Simulation summary

| crystal | system | functional | remark | transition level below conduction band (0/-1) [eV] | transition level below conduction band (-1/-2) [eV] | transition level above valence band (0/-1) [eV] | transition level above valence band (-1/-2) [eV] |
|---|---|---|---|---|---|---|---|
| O_i in amorphous InGaZnO₄ generated with a cooling rate of 3 K/ps | at a site where it rests at charge 0 as a peroxide ion, with O bonded to Zn at 2.08 Å, Ga at 2.20 Å, Zn at 2.21 Å, and O bonded to Ga at 1.93 Å, In at 2.20 Å | hybrid DFT (HSE06) | a learned potential made the glass; not checked against measurements, and a related check on crystals missed; a single hole may be bound too weakly; one site in one model | 0.73 | 0.68 | 1.75 | 1.80 |